Calculated properties

olivine-type Ca2SiS4, phosphorus substituting for silicon (P_Si) by r2SCAN with HSE06 band edges => (+/-) defect level above the top of the valence band 2.61 eV, (+/-) defect level below the bottom of the conduction band 1.64 eV, (-/2-) defect level above the top of the valence band 4.13 eV, (-/2-) defect level below the bottom of the conduction band 0.12 eV, (2-/3-) defect level above the top of the valence band 4.18 eV, (2-/3-) defect level below the bottom of the conduction band 0.07 eV